First-principles data

Task: estimate the r²SCAN+rVV10 result for KPuSnS3 in P2_1/m.
Answer: ΔHf -1.43 eV per atom